Computed values

Au2Pd10SbAs [I4/mmm, No. 139]
functional: HSE06 hybrid DFT
remark: doubtful: it includes the strain energy of another functional's geometry
ΔE_f: -0.38 eV atom⁻¹

Y4AsTe3(100) slab [I4/mmm, No. 139], 9.0 Å thick
functional: PET-OMat-S (machine-learned potential)
specific surface energy: 0.32 J/m^2

CsYZnTe3 (cesium yttrium zinc telluride) [Cmcm, No. 63], substitutional bismuth on the yttrium site, 1 of 6 replaced
functional: r2SCAN+D3(BJ)
remark: doubtful: it includes the strain energy of another functional's geometry
energy of substitution: 3.87 eV

HFeO2 [P1]
functional: rVV10
theoretical largest energy gap near the Fermi level: 0.330 eV
theoretical energy gap between occupied and unoccupied states: 0.330 eV